Crystal & Space group & Case & Theory & Remark & Result \\
\hline
monoclinic K$_{2}$CaSn$_{2}$S$_{4}$ & #12 & neutral S vacancy defect (5-fold site), 27-atom host supercell & SCAN0 & - & calculated largest energy gap near the Fermi level 2.352 eV; calculated energy gap between occupied and unoccupied states 2.352 eV \\
rhombohedral Bi$_{2}$S$_{2}$Te & #166 & two-dimensional crystal, layer number N = 1 & HSE06+D3 & - & calculated VBM–CBM gap 1.91 eV \\
(101) tetragonal La$_{3}$Ta$_{2}$N$_{6}$ surface & #139 & 7.9 Å thick layer & optB88-vdW & doubtful: it includes the strain energy of another functional's geometry & γ$_{surf}$ 1.50 J m⁻² \\
monoclinic Sb$_{2}$SSeI$_{2}$ & #6 & - & rVV10 & - & lattice parameter a 6.459 Å; unit-cell parameter b 4.176 Å; c 7.598 Å \\